First-principles data

[r2SCAN] Y₅Pt₃ (space group P4/ncc) (remark: the magnetic order is undecided): highest magnetic moment on any atom = 0.04 μ_B, saturation magnetization = 0.02 T, magnitude of the spin polarisation of the Fermi-level density of states = 5 %, energy by which FM order is favored over the best competing order = 3 meV per magnetic atom
[r2SCAN] Zr₆FePb₂ (space group P6̄2m): highest magnetic moment on any atom = 1.86 μ_B, saturation magnetization = 0.00 T, magnitude of the spin polarisation of the Fermi-level density of states = 0.0 %, energy by which FM order is favored over the best competing order = -13 meV per magnetic atom
[r2SCAN] TaFe2 (space group Fd-3m): highest magnetic moment on any atom = 2.39 μ_B, saturation magnetization = 1.20 T, magnitude of the spin polarisation of the Fermi-level density of states = 41 %, energy by which FM order is favored over the best competing order = 35 meV per magnetic atom
[r2SCAN] NiPdCu2 (space group Fm-3m) (remark: the magnetic order is undecided): highest magnetic moment on any atom = 0.46 μ_B, saturation magnetization = 0.00 T, magnitude of the spin polarisation of the Fermi-level density of states = 0.0 %, energy by which FM order is favored over the best competing order = -2.5 meV per magnetic atom